- Mg2Ni2Al2O9 [#165]: DFT (r2SCAN) bulk modulus 212 GPa
- MgSc2Zr2N5 [Immm]: DFT (r2SCAN) bulk modulus 223 GPa
- CsAu3SnSi2Te6 [P3]: r²SCAN+rVV10 bulk modulus 15 GPa
- Cu4Ni3MoO8 [R-3m]: DFT (r2SCAN) bulk modulus 144 GPa
- Gd8Sc8W7TeO48 [#1]: DFT (r2SCAN) bulk modulus 162 GPa
- V2W3O14 [#13]: r²SCAN+U bulk modulus 106 GPa
- Sc2Hg2O [Fd-3m]: r²SCAN+rVV10 bulk modulus 91 GPa
- Mg2CdZn2Se5 [Imm2]: r²SCAN+rVV10 bulk modulus 57 GPa
- Ca3InTe4 [Pm-3m]: DFT (r2SCAN) bulk modulus 41 GPa
- Hf2TeO6 [#14]: r²SCAN+D4 bulk modulus 115 GPa
- Co5Ga8 [#123]: DFT (r2SCAN) bulk modulus 126 GPa
- Ni2Al [#225]: DFT (PBEsol) bulk modulus 140 GPa